When MoO2Cl2 adsorbed on a full inhibitor layer of 3-hexyne (bound by hexyne → C6H9* + ½ H2; 3.0 per nm²) on pristine Pt(111) (1.67 nm² slab cell, gas phase at 10 Pa) is calculated with transition-state theory on r²SCAN+rVV10 (remark: not checked against measurements; with estimated vibrations), the log10 of the equilibrium fractional coverage by the intact molecule, ignoring reactions (400 °C) is -7.9. When the reaction SiHF3(a) → SiF3(a) + H(a) on δ-Ni2Si(100), Ni termination, b < a < c axis convention is calculated with harmonic transition-state theory on rev-vdW-DF2 (remark: this method missed its lab check on barriers; it probably has a faster way to split), the log10 of the forward rate constant in s⁻¹ (200 °C) is 12.7, the log10 of the forward rate constant in s⁻¹ (300 °C) is 12.9, the log10 of the forward rate constant in s⁻¹ (400 °C) is 13.0, the log10 of the backward rate constant in s⁻¹ (300 °C, per site at unit coverages) is 11.7 and the log10 of the reaction probability per collision from the gas (300 °C) is 0.0. When the gas-phase dissociation PH2(NEt2) → PH(NEt2) + H is calculated with B2GP-PLYP-D3(BJ)//ωB97X-D3(BJ) (remark: not checked against measurements), the bond dissociation energy at 0 K is 3.00 eV. When Mo(C6H6)2 adsorbed on Si-terminated Mo3Si(110) is calculated with optB88-vdW//rev-vdW-DF2 (remark: the same calculation in rev-vdW-DF2 missed its lab check), the adsorption energy (negative if bound) is -1.10 eV and the formation energy (against Mo(s), CH4(g) and H2(g)) is 13.05 eV. We ran r²SCAN on HSE06 geometries on interstitial H next to interstitial O in alpha-Al2O3 (space group R-3c) (charge 0, spin 1/2, about C1 symmetry, nucleus: Al with 6 O at 1.82 to 2.04 Å, 2.31 Å from the atom with the most spin) (remark: this charge is never the stable one) and found that its quadrupole coupling eQVzz/h of ²⁷Al is 6.31 MHz and its net spin on the atom (in its Voronoi cell) is -0.005 electrons. We ran PBEsol (partly with r²SCAN force constants) + T-matrix and Boltzmann transport on B at an interstitial site in Si (defects of charge +1 at 1 × 10²⁰ cm⁻³, no scattering by free electrons or holes) (remark: the same calculation in r2SCAN missed its lab check on dopants that give free carriers; from a small supercell, whose images affect the defect strongly) and found that its lattice thermal conductivity at 200 K is 157 W/(m K), its lattice thermal conductivity at 400 K is 68.9 W/(m K) and its lattice thermal conductivity at 600 K is 44.9 W/(m K). When a pair of neutral Li and Co atoms in vacuum (lowest-lying state found, measured from the free-atom dissociation limit) is calculated with scalar-relativistic LDA (remark: not checked against measurements), the interaction energy (0.07 Å apart) is 10044.1 eV, the interaction energy (0.1 Å apart) is 5900.3 eV, the interaction energy (0.125 Å apart) is 4134.5 eV, the interaction energy (0.15 Å apart) is 3036.8 eV, the interaction energy (0.2 Å apart) is 1767.8 eV and the interaction energy (0.25 Å apart) is 1090.8 eV. We ran DFT (r2SCAN) on an extra Mo atom in amorphous Ta4N (relaxed from the largest voids, mean over sites) (remark: a learned potential made the glass) and found that its Bader charge of Mo (at rest) is -0.55 e, its Bader volume of Mo (at rest) is 17.8 Å³, its magnetic moment of Mo (at rest) is 0.0 μB and its distance from Mo to its nearest atom (at rest) is 2.38 Å. We ran LAK on r²SCAN geometries on a Zn atom (bonded to 4 O; 3.78 Å from the defect) at an O vacancy (charge +2; the missing O was bonded to 2 Ga and 2 Zn; nearest metals Zn at 2.4 Å, Ga at 2.4 Å, Zn at 2.5 Å, Ga at 3.0 Å and Zn at 3.1 Å) in amorphous oxide with a metal composition of In:Ga:Zn = 1:3:6 (remark: such values missed their lab check; a learned potential made the glass) and found that its quadrupole coupling C_Q of ⁶⁷Zn is 26.7 MHz. We ran RPBE on r²SCAN geometries on In_Ta substitutional defect in amorphous Ta36Si14N50 (avg. over sites) (remark: not checked against measurements; a learned potential made the glass; other atoms move most in some hops; some hops differ from the host atom's; only 1 site gave a value; sites were chosen for an easy hop of the host's atom) and found that its activation energy of the vacancy hop relative to Ta's own (barrier difference less binding) is -1.23 eV. When 1,3-dimethylimidazol-2-ylidene adsorbed on 4H-SiC(0001), with one OH on each top Si atom (coverage 1.02 per nm², reacted: C5H9N2 (with H from the surface, unbound)) is calculated with HSE06-D3//r²SCAN+rVV10 (remark: not checked against measurements; an idealized termination; other products may be lower), the reactive adsorption energy from the gas (negative if exothermic) is -0.93 eV. We ran r²SCAN+rVV10 on an Pd_3 cluster adsorbed on the α-cristobalite SiO2(101) surface at a coverage of 4.9 single silanols/nm² (most stable configuration found, no reaction with the surface) (remark: this method missed its lab check; rests on an intact structure that is metastable against reacting with the surface) and found that its binding energy per atom against isolated adatoms (positive if bound) is 0.52 eV, its energy to detach one atom as an isolated adatom is 1.04 eV and its binding energy per atom against free atoms (positive if bound) is 1.98 eV. We ran B2GP-PLYP-D3(BJ)//ωB97X-D3(BJ) on cleavage of the PdO–OH bond in gas-phase PdO(OH) (remark: not checked against measurements) and found that its bond dissociation energy at 0 K is 2.69 eV. We ran r²SCAN+rVV10 on initially clean Ag(111) after adsorption of 1.2 I atoms per nm² (surface unit cell of 0.86 nm²) (remark: from a provisional projection) and found that its mean ICOHP of the intact back bonds to Ag before the modification (surface Ag bonded to 1 I of the added atoms) is -0.62 eV and its mean ICOHP of the intact back bonds to Ag after the modification (surface Ag bonded to 1 I of the added atoms) is -0.59 eV. When a w-Al0.75Y0.25N(0001) capacitor (Cu(111) electrodes, shorted, V = 0) (8 cation layers thick, ordered alloy with minority cations in zigzag chains, fcc Cu strained to match the film, abrupt interfaces, single domain) is calculated with PBEsol with a finer k-mesh on r²SCAN+rVV10 geometries (remark: the same calculation in HSE06 missed its lab check), the electron barrier (interface that the polarization points away from) is 1.17 eV, the electron barrier (interface that the polarization points toward) is 1.26 eV, the hole barrier (interface that the polarization points away from) is 1.56 eV and the hole barrier (interface that the polarization points toward) is 1.47 eV. We ran PBEsol on rescaled r²SCAN geometries on the substitutional In-Pt pair (both on Cu sites) in Cu (space group Fm-3m, #225) (108-atom host supercell) (remark: not checked against measurements; only an order of magnitude, with no vibrational entropy) and found that its log10 of the equilibrium pairing constant (the pairs' concentration over the product of the lone atoms', all per host atom, in dilute solution at 100 °C) is 1.9 and its log10 of the equilibrium pairing constant (the pairs' concentration over the product of the lone atoms', all per host atom, in dilute solution at 400 °C) is 1.8.